Crystal & Case & Theory & Remark & Leaving-group distance d(Ge–O_lg) at the attacked Ge [Å] & Distance from the molecule-derived O to the attacked Ge site [Å] & Separation between the incoming molecule's O and the transferred H [Å] & Distance d(O–H) between the leaving and transferred atoms [Å] \\
\hline
amorphous GeO2 & reaction Ge-O + H2O → Ge-OH + H-O of one molecule with one Ge-O bond, at one 1.75 Å bond picked as typical, with the attacked Ge bonded to 4 O, and the leaving O to 2 Ge at an angle of 132° to the bond, with the molecule beside it, before it reacts & r2SCAN+rVV10 & a learned potential made the glass; other bonds change too & 1.75 & 5.06 & 0.98 & 5.60 \\